Formula  Case  Method  Remark  C 1s binding energy shift with respect to C bound to 3 H and one N in gaseous tris(dimethylamino)silane [eV]
(101)-oriented α-cristobalite SiO2 with a single-silanol surface concentration of 4.9 × 10¹⁴ cm⁻²  C atom (in C4H12N2Si; bonded to 3 H and N; one of 4 alike) of the adsorbed product of the step O-SiH(NMe2)2* + H → O-Si(NMe2)2* + H2 (earlier: SiH(NMe2)3 binds at O-H and loses NMe2 as HNMe2), surface coverage 0.61 nm⁻²  HSE06 ΔSCF on r2SCAN+rVV10 geometries  not checked against measurements; the product may have lower forms  0.03